{"formula": "Nb6Te8Zn", "sg": "P-3, no. 147", "xc": "r²SCAN", "enthalpy of formation [eV per atom]": -0.46}
{"formula": "In3PtSr", "sg": "Pnma, no. 62", "xc": "r²SCAN", "enthalpy of formation [eV per atom]": -0.66}
{"formula": "Rh4Sn3Sr2Zn", "sg": "P-4m2, no. 115", "xc": "r²SCAN", "enthalpy of formation [eV per atom]": -0.64}
{"formula": "Ba2AgZrS5", "sg": "Cmc21", "xc": "r2SCAN+rVV10", "enthalpy of formation [eV per atom]": -1.70}
{"formula": "CsF6NaSi", "sg": "P312, no. 149", "xc": "r²SCAN", "enthalpy of formation [eV per atom]": -3.36}
{"formula": "SbSe5SnSr2", "sg": "Cmc21, no. 36", "xc": "r2SCAN+rVV10", "enthalpy of formation [eV per atom]": -1.21}
{"formula": "Cs3Y(BO3)2", "sg": "P-3m1", "xc": "r²SCAN", "enthalpy of formation [eV per atom]": -2.62}
{"formula": "Ag2InZn", "sg": "P4mm, no. 99", "xc": "r²SCAN", "enthalpy of formation [eV per atom]": 0.00}
{"formula": "Cd2Cl7Fr3", "sg": "I4/mmm, no. 139", "xc": "r2SCAN+rVV10", "enthalpy of formation [eV per atom]": -1.92}
{"formula": "AgCu9", "sg": "Pmmm, no. 47", "xc": "r²SCAN", "enthalpy of formation [eV per atom]": 0.04}
{"formula": "GeO3Ra", "sg": "P212121, no. 19", "xc": "r²SCAN", "enthalpy of formation [eV per atom]": -2.43}
{"formula": "C14H20O5", "sg": "P21, no. 4", "xc": "r2SCAN+rVV10", "enthalpy of formation [eV per atom]": -0.32}